With MS0, we obtain for the (110) surface of BaCu4P2 (space group C2/m) (3.8 Å film) a work function Φ of 3.78 eV.